Simulation summary

r²SCAN-L predicts that Cu2SO3 in P2_1/c (under biaxial strain of +1.6% in the (010) plane) (remark: doubtful) has a hole mass (harmonic mean over directions) of 4.542 m_e.

vdW-DF2 gives α-CO in P2_13 a calculated smallest direct gap of 5.853 eV.

PET-OMat-S (machine-learned potential) predicts that CuCAsS in R3m has a volume of 20.8 Å³ per atom.

evGW0@r²SCAN predicts that Ba2Bi2O7 in C2/m has a calculated smallest direct gap of 3.467 eV.

HSE06 predicts that K3Na2AuO2Te in P-4m2 (-2% biaxial strain in the (001) plane) has a mean electron mass of 1.00 electron masses.

r²SCANh predicts that SrO2 in I4/mmm (-1% axial strain in the [100] direction) has a calculated band gap of 4.31 eV.

LDA gives RhTeCl in C2/m (remark: doubtful: it includes the strain energy of another functional's geometry) an energy of formation of -0.65 eV per atom.

MACE-MPA-0 (machine-learned potential) predicts that Ni2Cu4Al7Sn in Pm (remark: without LO-TO splitting) has a top optical phonon of 345 cm⁻¹.

r²SCAN predicts that Ag2SnBiTe4 in Imma (Imma order with 62% unlike pairs) has an energy of formation of -0.13 eV per atom.

HSE06 predicts that CdIn4P4S in R3m (+2% biaxial (0001) strain at constant perpendicular cell length) has a calculated band gap of 1.16 eV.

PBEsol predicts that Mg2Rh3Pt in R-3m (2.5 GPa) has a calculated band gap of 0.00 eV.

OFR2 gives Ta3Mo5 in Imm2 (under biaxial strain of +1% in the (100) plane) a density of states within about 0.2 eV of the Fermi level of 0.516 states/eV per atom.